First-principles data

Calculations on N on O's site near the interface of amorphous HfO2 on amorphous InGa3Zn2O8 (0.6 Å into the amorphous InGa3Zn2O8 from interface 1) with HSE06 (remark: one site in one model; shallow levels aren't counted; includes a wider rearrangement of the stack; a more oxidized form may be more stable) yield a stable charge with the Fermi level at the VBM of amorphous InGa3Zn2O8 of 5 e and a stable charge with the Fermi level at the CBM of amorphous InGa3Zn2O8 of -1 e.